Simulation summary

compound & symmetry & system & functional & remark & result \\
\hline
strontium zirconium oxide (Sr$_{2}$Zr$_{7}$O$_{16}$) & R$\bar{3}$ & He at an interstitial site (He$_{\mathrm{i}}$) & r2SCAN & in a cell of 25 atoms & binding energy of one added He atom -0.88 eV; volume that one added He atom takes up 2.2 Å³ \\
Hf$_{9}$C$_{2}$N$_{8}$ & P$\bar{1}$ & He at an interstitial site (He$_{\mathrm{i}}$) & r2SCAN & - & binding energy of one added He atom -0.68 eV; volume that one added He atom takes up 1.5 Å³; change of the cell's net moment with one He atom added 0.00 μB \\